[GGA-PBEsol] Ru(0001) (clean), band of the symmetric Ru-N stretch of N bonded to two C and two Ru (mixed with the motion of the slab's own bonds; one mode per cell) at the reacting site after the step SiMe3* → SiMe2* + Me* (earlier: SiMe3(NMe2) dissociates at its bond to NMe2), 1.0 nm² per periodic cell (remark: not checked against measurements; the product may have lower forms): infrared intensity per cell for polarization perpendicular to the surface = 0.7 km/mol
[r²SCAN] TiSi2 (Cmcm), W on Ti's site: W Bader charge = 0.26 e, μ(W) = 0 μB, defect relaxation volume = -1.4 Å3, d_min(W-Si) = 2.59 Å, d_min(W-Ti) = 3.37 Å
[harmonic transition-state theory on optB88-vdW//rev-vdW-DF2] CH4* → CH3* + H* step on Al3Ta(110) with Al termination and 8.6 CH3 per nm² preadsorbed, slab cell with a surface area of 1.4 nm² (remark: the same calculation in rev-vdW-DF2 missed its lab check on clean surfaces' barriers; the layer has a lower arrangement that the search missed; the layer rearranges into a higher form than its reference, and a lower one may exist): decadic logarithm of the forward rate coefficient in s⁻¹ at 200 °C = -16.7, decadic logarithm of the forward rate coefficient in s⁻¹ at 300 °C = -12.2, decadic logarithm of the forward rate coefficient in s⁻¹ at 400 °C = -8.9, common logarithm of the reaction probability per surface collision from the gas phase at 300 °C, layer blocking not included = -23.2
[r²SCAN] Mo (Im-3m), Cu-F pair (Cu on Mo's site and F off-centre on a vacant Mo site), 108-site supercell, 2.38 Å apart, on lattice sites 3.15 Å apart, sharing no host neighbours, F beside 4 Mo: d_min(F-Mo) = 2.29 Å, displacement of F from the ideal lattice site = 1.07 Å
[rev-vdW-DF2] Q³ α-cristobalite SiO2(101) surface (4.9 SiOH nm⁻²), band of the O-H stretch of weakly hydrogen-bonded OH bonded to Hf and Si (one mode per cell) at the reacting site after the step O-HfI3* + NH3 → O-HfI2(NH2)* + HI (earlier: HfI4 binds at O-H and loses I as HI), 1.6 nm² per periodic cell (remark: such values missed their lab check in r2SCAN+rVV10; the product may have lower forms): ω_harm = 3522 cm-1
[ωB97M-V//r2SCAN+rVV10] clean (10-10) surface of GaN, reaction NH3(g) → NH2* + H* (dissociative adsorption; NH2 goes to the In atom and H to the N atom) at two bonded surface atoms (bare In and bare N), in-plane supercell area 1.32 nm² (remark: r2SCAN+rVV10 missed its lab check on barriers): transition-state energy relative to the adsorbed state = 0.91 eV, saddle-point energy relative to the separated reactants = -0.79 eV, reverse activation energy = 1.39 eV
[DD-PBE0 on HSE06 geometries] monoclinic ZrO2 (P21/c), F on O's site next to N on O's site, charge -1, spin 1/2, on the O site with 4 Zr at a mean 2.21 Å and the O site with 3 Zr at a mean 2.09 Å, about C1 symmetry, nucleus: Zr with 7 O at 2.06 to 2.30 Å, 5.7 Å from the atom with the most spin (remark: not checked against measurements): quadrupolar coupling constant of ⁹¹Zr = -24.1 MHz
[r2SCAN+rVV10] isolated Sb adatom on Re(0001) at an A step (square microfacet): energy at the lower step edge relative to the terrace = -1.178 eV